* Si, gold-carbon pair (Au_{Si}–C_{Si}), charge state 0, Cs symmetry, close to C3v: RPBE at r²SCAN's lattice ⟨d(C–Si)⟩ (defect C, 3 neighbors, 64-site cell, 1 k-point) 1.949 Å